Simulation summary

the gas-phase reaction ZrCp2I2 → ZrCp2I + I
functional: PBE0-D3(BJ)
Zr-I distance to the leaving ligand in the reactant: 2.815 Å
total Wiberg-Mayer bond order to the leaving ligand: 0.89
relaxed force constant of the bond that breaks: 112 N/m
Bader charge on the leaving ligand in the reactant: -0.59 e
electronic dissociation energy to unrelaxed fragments: 354 kJ/mol